Computed values

[r2SCAN molecular dynamics] reconstructed bare β-Si3N4(0001), one impact of a neutral 25 eV Ar atom, normal incidence, aimed 0.1 Å from the highest atom (N), path passing 0.10 Å from N at the top and 1.47 Å from Si 0.6 Å below the top, slab at 0 K, depth below the host's highest atom (negative above) (remark: one trajectory, not a mean): projectile's kinetic energy 1.2 fs into the simulation = 25.00 eV, projectile's kinetic energy 7.1 fs into the simulation = 24.77 eV, projectile's kinetic energy 13.1 fs into the simulation = 22.86 eV, projectile's kinetic energy 19.7 fs into the simulation = 14.59 eV, projectile's kinetic energy 23 fs into the simulation = 9.52 eV, projectile's kinetic energy 31.3 fs into the simulation = 2.43 eV
[rev-vdW-DF2//r2SCAN+rVV10] α-cristobalite SiO2(101) with 4.9 single silanols per nm², etch step (*CH2)SiF3 + HCl(g) → *CH3 + SiClF3(g) (HCl breaking the last Si-C back bond), 1.63 nm² cell (remark: r2SCAN+rVV10 missed its lab check on barriers): forward barrier from the adsorbed state = 2.05 eV, relative TS energy (separated reactants = 0) = 1.62 eV, reverse activation energy relative to the adsorbed products = 2.30 eV
[PBE0-D3(BJ)//ωB97X-D3(BJ)] PtF6···H2O2 precursor complex on the gas-phase protolysis pathway to Pt(OOH)F5 + HF, S = 1 (remark: not checked against measurements; strong spin-orbit coupling is left out): enthalpy minus the summed enthalpies of the isolated reactants, all at 298 K = -221.9 kJ/mol
[rev-vdW-DF2] step CH3OH* → CH3O* + H* on TMM-precovered Ru(0001) (2.9 TMM/nm²), 1.02 nm² cell, tmm: trimethylenemethane (remark: this method missed its lab check on clean surfaces' barriers; it binds differently on the clean surface): ΔETS relative to the clean surface (gas-phase reference for both) = 0.58 eV
[LAK on r2SCAN geometries] amorphous indium gallium oxide with an atomic In:Ga ratio of 1:5, Ga atom (bonded to 6 O; to 5 O without the defect; 3.93 Å from the defect) at an O vacancy holding one H (charge +1; as H on metal; the missing O was bonded to 4 Ga; nearest metals Ga at 1.9 Å, Ga at 2.2 Å, Ga at 2.3 Å, Ga at 2.5 Å and Ga at 3.3 Å) (remark: such values missed their lab check; a learned potential made the glass): C_Q (e²qQ/h) of ⁷¹Ga = 19.0 MHz
[rev-vdW-DF2] CCHCHCHC(ads) → CHCHC(ads) + CHC(ads) on ScSi(010) (Sc/Si termination, cell axes c < a < b) (remark: a much lower path may exist): r‡(C–C), breaking bond = 1.95 Å, TS imaginary mode frequency with a frozen slab (absolute value) = 289 cm^-1, net atomic Bader charges summed over the adsorbate in the transition state = -3.60 e, ZPE correction to the forward barrier = -0.13 eV
[HSE06 on r2SCAN geometries] amorphous indium zinc oxide with an atomic In:Zn ratio of 1:5, Zn atom (bonded to 4 O; 3.48 Å from the defect) at an O vacancy (charge 0; the missing O was bonded to 4 Zn; nearest metals Zn at 1.6 Å, Zn at 1.7 Å, Zn at 1.8 Å, Zn at 2.5 Å and In at 3.0 Å) (remark: such values missed their lab check; a learned potential made the glass; it may ionize in a larger cell; the sign means little, as η is near 1): electric quadrupole interaction constant C_Q(⁶⁷Zn) = -17.8 MHz
[ωB97M-V/SMD//B3LYP-D4] aqueous-phase Si-Si bond-breaking reaction of HF with Si(OH)3-Si(GeH3)3 (a model compound for SiGe), plus 3 explicit H2O, etchant conc. 1 M, proceeding associatively (remark: this method missed its lab check): ΔG‡ component at 25 °C from the electronic energy in vacuum = 5.6 kJ/mol, solvation contribution to the Gibbs free energy of activation (implicit solvent, 25 °C) = -14.7 kJ/mol, vibrational zero-point term in the activation Gibbs energy at T = 25 °C = 12.0 kJ/mol, thermal enthalpy contribution to ΔG‡ at 25 °C = -2.7 kJ/mol, −TΔS contribution to ΔG‡ at 25 °C = 58.3 kJ/mol